Simulation summary

At the r2SCAN level, Rb₂PdO₂ (Immm, no. 71) shows an electron density of states mass of 4.3 m_e, an effective density of conduction states at 300 K of 2.2e+20 per cm³, a distance to the next conduction band of 2.31 eV, a hole mass of 2.0 m_e, a hole density of states mass of 5.2 m_e and an effective density of valence states at 300 K of 3e+20 per cm³. According to r2SCAN, La₂ScSnO (P4/mmm, no. 123) has a states at the Fermi level per eV per atom of its element (La 5d) of 0.43, a states at the Fermi level per eV per atom of its element (La 4f) of 0.094, a states at the Fermi level per eV per atom of its element (Sc 3d) of 1.05, a states at the Fermi level per eV per atom of its element (Sn 5s) of 0.027, a states at the Fermi level per eV per atom of its element (Sn 5p) of 0.22 and a states at the Fermi level per eV per atom of its element (O 2p) of 0.014. At the r2SCAN level, La₃YS₄ (C2/m, no. 12) shows a mean Bader charge (La) of 1.54 e, a mean Bader charge (Y) of 1.82 e and a mean Bader charge (S) of -1.61 e. At the r2SCAN level, Hf₃Mn₂Ru (Cmmm, no. 65) shows a mean Bader basin volume (Hf) of 14.3 Å³, a mean Bader basin volume (Mn) of 17.5 Å³ and a mean Bader basin volume (Ru) of 21.4 Å³. At the r2SCAN level, CrMnB₂ (Amm2, no. 38) shows a calculated band gap of 0.00 eV. According to r2SCAN, PdPt3Cu2 (P-3m1) has a log moment slope with log volume of 0.90 and a hydrostatic bulk modulus of 219 GPa. At the r2SCAN level, Ni2Ru4Pt3 (C2/m) shows a states at the Fermi level per eV per atom of its element (Ni 3d) of 0.96, a states at the Fermi level per eV per atom of its element (Ru 4d) of 0.95 and a states at the Fermi level per eV per atom of its element (Pt 5d) of 0.51. According to r2SCAN, Mn₃Ni₂ (P4/mmm, no. 123) has a width of hyperbolic range of 0.00 eV and a mean interband ε2 from 800 to 2500 nm of 37.